{"formula": "tetragonal Ni5AlSi (nickel aluminum silicide)", "sg": "P4/mmm, #123", "xc": "r2SCAN", "elastic constant (C11) [GPa]": 270, "elastic constant (C12) [GPa]": 146, "elastic constant (C13) [GPa]": 170, "elastic constant (C33) [GPa]": 251, "elastic constant (C44) [GPa]": 120, "elastic constant (C66) [GPa]": 107}
{"formula": "monoclinic BaCrF7 (barium chromium fluoride)", "sg": "P2_1/c, #14", "xc": "r²SCAN+U", "elastic constant (C11) [GPa]": 55.5, "elastic constant (C12) [GPa]": 25.7, "elastic constant (C13) [GPa]": 30.2, "elastic constant (C22) [GPa]": 53.5, "elastic constant (C23) [GPa]": 23.7, "elastic constant (C33) [GPa]": 48.0}
{"formula": "rhombohedral Rh-Al compound Rh3Al4", "sg": "R-3m, #166", "xc": "r2SCAN", "elastic constant (C11) [GPa]": 296, "elastic constant (C12) [GPa]": 119, "elastic constant (C13) [GPa]": 112, "elastic constant (C33) [GPa]": 278, "elastic constant (C44) [GPa]": 57.0, "elastic constant (C14) [GPa]": -2.5}
{"formula": "orthorhombic Ti2TaGe6 (titanium tantalum germanide)", "sg": "C222, #21", "xc": "r2SCAN", "elastic constant (C11) [GPa]": 284, "elastic constant (C12) [GPa]": 51.0, "elastic constant (C13) [GPa]": 59.7, "elastic constant (C22) [GPa]": 286, "elastic constant (C23) [GPa]": 54.8, "elastic constant (C33) [GPa]": 359}
{"formula": "monoclinic Pt2TeSe3", "sg": "C2/m, #12", "xc": "r²SCAN+rVV10", "elastic constant (C44) [GPa]": 29.3, "elastic constant (C55) [GPa]": 32.4, "elastic constant (C66) [GPa]": 25.2, "elastic constant (C15) [GPa]": -22.2, "elastic constant (C25) [GPa]": -15.2, "elastic constant (C35) [GPa]": -31.0}
{"formula": "monoclinic K2MoAs2O9", "sg": "P2_1/c, #14", "xc": "r2SCAN", "elastic constant (C44) [GPa]": 10.4, "elastic constant (C55) [GPa]": 31.7, "elastic constant (C66) [GPa]": 12.2, "elastic constant (C15) [GPa]": 2.2, "elastic constant (C25) [GPa]": -0.6, "elastic constant (C35) [GPa]": 21.0}
{"formula": "Mg4Pd2In5", "sg": "P2/m", "xc": "r2SCAN", "elastic constant (C44) [GPa]": 29.1, "elastic constant (C55) [GPa]": 21.0, "elastic constant (C66) [GPa]": 21.6, "elastic constant (C15) [GPa]": -11.8, "elastic constant (C25) [GPa]": 4.8, "elastic constant (C35) [GPa]": -3.2}
{"formula": "orthorhombic MnMoN2 (manganese molybdenum nitride)", "sg": "Pbcm, #57", "xc": "r2SCAN", "elastic constant (C44) [GPa]": 74.0, "elastic constant (C55) [GPa]": 65.3, "elastic constant (C66) [GPa]": 172}
{"formula": "triclinic C14H34B18CoOS4", "sg": "P1, #1", "xc": "r²SCAN+rVV10", "elastic constant (C11) [GPa]": 21.7, "elastic constant (C12) [GPa]": 8.0, "elastic constant (C13) [GPa]": 6.9, "elastic constant (C22) [GPa]": 18.8, "elastic constant (C23) [GPa]": 5.6, "elastic constant (C33) [GPa]": 34.7}
{"formula": "tetragonal Ni-Cu-Zn compound Ni2CuZn", "sg": "P4/mmm, #123", "xc": "r2SCAN", "elastic constant (C11) [GPa]": 237, "elastic constant (C12) [GPa]": 139, "elastic constant (C13) [GPa]": 170, "elastic constant (C33) [GPa]": 207, "elastic constant (C44) [GPa]": 117, "elastic constant (C66) [GPa]": 98.6}
{"formula": "orthorhombic Ca3AlN3 (calcium aluminum nitride)", "sg": "Cmce, #64", "xc": "r2SCAN", "elastic constant (C44) [GPa]": 77.4, "elastic constant (C55) [GPa]": 51.1, "elastic constant (C66) [GPa]": 13.4}
{"formula": "La5Ru", "sg": "C2/m", "xc": "r2SCAN", "elastic constant (C11) [GPa]": 45.5, "elastic constant (C12) [GPa]": 16.2, "elastic constant (C13) [GPa]": 7.1, "elastic constant (C22) [GPa]": 77.8, "elastic constant (C23) [GPa]": 13.5, "elastic constant (C33) [GPa]": 35.6}